{"compound": "SiH2Cl2 on fluorinated α-Al2O3(0001) with 5.1 nm⁻² terminal F and 5.1 nm⁻² bridging F", "system": "coverage 0.73 per nm², reacted: split into SiH2Cl (on F) and Cl (on Al), 1 Si-Cl bond opened", "method": "rev-vdW-DF2//r²SCAN+rVV10", "remark": "not checked against measurements; other products may be lower", "reactive adsorption energy E_ads vs. gas-phase adsorbate (more negative = stronger binding) [eV]": -0.82}
{"compound": "acetic acid adsorbed on fluorinated wurtzite ZnO(0001), with 5.6 bridging F per nm²", "system": "coverage 0.92 per nm², reacted: split into C2H3O2 (on Zn) and H (on F), 1 O-H bond opened", "method": "ωB97M-V//r²SCAN+rVV10", "remark": "not checked against measurements; the slab has an unscreened polarization field; other products may be lower", "reactive adsorption energy E_ads vs. gas-phase adsorbate (more negative = stronger binding) [eV]": -1.71}
{"compound": "SiH2Cl2 on clean Si(111)-(2×2) with adatoms and rest atoms", "system": "coverage 0.65 per nm², reacted: split into SiH2Cl (on Si) and Cl (on Si), 1 Si-Cl bond opened", "method": "rev-vdW-DF2//r²SCAN+rVV10", "remark": "the same calculation in r2SCAN+rVV10 missed its lab check; other products may be lower", "reactive adsorption energy E_ads vs. gas-phase adsorbate (more negative = stronger binding) [eV]": -1.94}
{"compound": "AlEt3 adsorbed on bare GaN(10-10)", "system": "coverage 1.01 per nm², reacted: split into AlC2H5 (on Ga and N) and 2 × C2H5 (on Ga), 2 Al-C bonds opened", "method": "ωB97M-V//r²SCAN+rVV10", "remark": "not checked against measurements; counts from the monomer, though the vapour can be largely dimers; other products may be lower", "reactive adsorption energy E_ads vs. gas-phase adsorbate (more negative = stronger binding) [eV]": -4.00}